Calculated properties

Task: estimate the r2SCAN+rVV10 result for MgSb2Te2 (P-3m1).
Answer: net magnetic moment μ 0.0 μB per atom

Q: What does r2SCAN+rVV10 give for the (001) surface of Cd7Sb2Te4 (P42/nmc)?
A: The surface energy is 0.4 J/m2.

Task: estimate the r²SCAN result for CeZr3C2N2 (P63mc) (remark: the magnetic order is undecided).
Answer: largest atomic magnetic moment 0.29 Bohr magnetons, saturation magnetisation μ_0M_s 0.03 T, absolute spin polarisation at the Fermi level 45 % and energy change from FM to the most stable non-FM ordering 1 meV per magnetic atom

Q: What does r²SCAN give for a (100)-oriented Sc5Se6S2 surface (P21)?
A: The vacuum work function is 5.8 eV.

Task: estimate the LDA result for Rh5Cd2SiB2 (P4/mbm).
Answer: atomic volume 12 A^3/atom

Q: What does r2SCAN+U give for vanadyl molybdate (Pnma)?
A: The density ρ is 3.66 g cm⁻³ and the decomposition energy (negative if stable) is 48 meV atom⁻¹.

Task: estimate the vdW-DF-cx result for BiSbSe2S2 (Cmc21).
Answer: ΔH_f -0.3 eV per atom

Q: What does DD-r2SCANH give for CoScS (F-43m)?
A: The calculated energy gap is 1.4 eV.

Experimentally, K5As4 (C2/m) has a formation enthalpy of -452.7 kJ/mol (298 K).
Q: What does r2SCAN+rVV10 give for K5As4 (P1)?
A: The ΔH_f is -0.5 eV per atom.

Q: What does r²SCAN give for Ti2CrTc3 (Cmmm)?
A: The net magnetic moment μ is 0.0 μB per atom.

Q: What does r2SCAN+rVV10 give for BaCd4Al12Se9S12 (Pmn21)?
A: The density ρ is 3.66 g cm⁻³, the decomposition energy (negative if stable) is 45 meV atom⁻¹ and the cohesive energy of the solid is 4.11 eV per atom.

Q: What does r²SCAN give for Ir2CuB (P-6m2)?
A: The density ρ is 16.00 g cm⁻³, the cohesive energy of the solid is 6.20 eV per atom and the total DOS at the Fermi energy is 0.425 per eV per atom.

Q: What does r2SCAN+rVV10 give for a neutral Zn vacancy in Rb2CdZnH2Te2 (Pna21) (Zn-rich)?
A: The energy of formation is 1.5 eV.

Q: What does r²SCAN give for CaRhTe3 (P21/c)?
A: The atomic volume is 29 A^3/atom.

Q: What does r2SCAN+rVV10 give for a (1-10)-oriented Mg5InAl9Te20 surface (P1) (remark: may be polar)?
A: The surface energy is 0.6 J/m2.

Task: estimate the r2SCAN, from the Fermi surface result for MoIr2 (Pnma).
Answer: direction-averaged plasma frequency 3.80 eV